Na2Cu2TeO6 in C2/m, No. 12 by PBEsol+U → total magnetic moment per atom 0.0 Bohr magnetons per atom
face-centered cubic nickel by PW91 → total magnetic moment per atom 0.6 Bohr magnetons per atom; vs experiment: saturation moment per atom = 0.605 μB